Calculated properties

Within r2SCAN+rVV10, hexagonal Bi₃Au₂TiLa₃ (space group P6₃/mcm) is found to have a bulk modulus B_0 of 65 GPa.